(11-20) rhombohedral TiNb3CN3 surface [R3m], 7.7 Å slab by r2SCAN meta-GGA -> mean nearest-neighbour distance 2.047 angstrom, extent of the slab's atomic coordinates along the surface normal 6.566 angstrom, smallest interatomic separation 1.912 angstrom
BaAsP2 [P-1] by DFT (PBEsol) (remark: doubtful: the gap is so narrow that the bands may be inverted) -> harmonic mean of the directional hole effective masses 0.483 m₀
MnIr2Al3 [P4/mmm], Hg substituting for Al (8-fold site), 1 in 12 by MS-B86bl -> DOS near EF (about ±0.4 eV) 0.376 states/eV per atom, spin polarization near the Fermi level -15.15 %, total spin moment ms of the cell 9.674 μB, maximum local spin moment 2.530 μB
(100) tetragonal Pt5NiGeSi2 surface [I-4m2], 3.9 Å slab by HISS -> calculated electronic band gap 0.00 eV
hexagonal Ti3PdPt2In3 [P-6] by MACE-MPA-0 (machine-learned potential) -> formation energy from the elements -0.51 eV atom⁻¹
(11-20) rhombohedral Ca4MgTe5 surface [R-3m], 6.6 Å slab by TASK -> EA 1.79 eV
monoclinic BaSrMgSi2O7 [P21] by DFT (PBEsol) -> ΔH_mix relative to Ba2MgSi2O7 (P-421m) and Sr2MgSi2O7 (P-421m) 1.127 meV/atom
tetragonal ZrPd5Ag2 [I4/mmm], neutral silver-on-zirconium antisite (Ag_Zr), 32 atoms per supercell, pure elements as reference by DFT (PBEsol) -> energy of formation 3.24 eV
Y2Pd6B [R-3m], (0001) surface, 4.6 Å film by HSE06 hybrid DFT (remark: doubtful: it includes the strain energy of another functional's geometry) -> surface energy per unit area 1.24 J/m²
Zr3Se [I-4], (110) surface, 7.8 Å film by DFT-LDA (remark: doubtful: it includes the strain energy of another functional's geometry) -> surface energy per unit area 1.63 J/m²
1T-TiTe2, indium atom occupying a titanium lattice site (In_Ti), substitution level 1/9 by r²SCAN+D3(BJ) -> substitution energy 2.32 eV
BaIrGe [P213], Cs substituting for Ba, 1 in 8 by r2SCAN meta-GGA -> lattice parameter a 6.776 angstrom, average distance from the dopant site to its 11 nearest neighbors 3.606 angstrom, relative change in mean atomic volume 0.774 %
BaCuSn [C2/m] by DFT (PBEsol) -> V/N 28.3 Å3/atom
orthorhombic RhIn2S4 [Imma], neutral indium monovacancy (V_In) (4-fold site), calculated in a cell of 28 atoms by MS-B86bl -> DOS near EF (about ±0.4 eV) 0.137 states/eV per atom
(100) orthorhombic ZrAsS surface [Immm], 5.4 Å slab by MS0 (remark: doubtful: it includes the strain energy of another functional's geometry) -> surface energy per unit area 1.10 J/m²
Sr8AuAs5 [I-4], neutral Sr vacancy (site 2 of 2), 28-atom cell by r2SCAN meta-GGA -> calculated widest gap in the density of states around EF 1.071 eV, calculated HOMO-LUMO gap 0.000 eV
trigonal ScZr3Zn8 [P3m1], neutral zinc-on-zirconium antisite (Zn_Zr) (next to 3 Sc, 12 Zn and 1 Zr), calculated in a cell of 36 atoms by SG4 -> DOS near EF (about ±0.4 eV) 0.808 states/eV per atom
TiMo4S8Se2, sheet by r2SCAN meta-GGA (remark: doubtful) -> EA 5.79 eV
orthorhombic CoAgAl2 [Cmme] by MACE-MPA-0 (machine-learned potential) -> highest zone-center phonon frequency of the computed cell 389.9 cm^-1
Co2ZnSi, (110)-oriented slab, film thickness ~11 Å, plane indexed on the ordered lattice, Ni replacing the outermost Co atoms by HSEsol -> net magnetic moment μ 0.31 μB/atom
NiCu, (001)-oriented slab, t_film ≈ 8 Å, surface ∥ parent {10-11}_hex, Pt replacing the outermost Cu by DFT (PBEsol) (remark: doubtful: the cells may differ in a second way, such as a distortion that only some of them made, so their differences needn't come from the stated change) -> workfunction 5.62 eV
trigonal Ti6Sn2O [P-3m1] by r²SCAN-L -> DOS near EF (about ±0.4 eV) 0.991 states/eV per atom
rhombohedral SrLa3MgIn3 [R3m] by HSE06 hybrid DFT (remark: doubtful: it includes the strain energy of another functional's geometry) -> ΔH_mix relative to La4MgIn3 (R-3m) and Sr4MgIn3 (R-3m) 0.419 meV/atom
rhombohedral Ni3AuSb8 [R-3] by r2SCAN meta-GGA -> lattice parameter a 9.036 angstrom, unit-cell parameter c 11.00 angstrom, density 8.628 g/cm^3, mean nearest-neighbour distance 2.596 angstrom, smallest interatomic separation 2.566 angstrom